Simulation summary

| compound | space group | case | functional | result |
|---|---|---|---|---|
| LuH2O2Cl | P2_1/m | (010) slab, 6.9 Å slab | hybrid DFT (HSE06) | distance between the film's outermost nuclei 8.043 Å; shortest distance between two atoms 0.959 Å |
| Al | I4/mmm | (110) surface, 16.0 Å film | DFT-PBEsol | distance between the film's outermost nuclei 14.07 Å |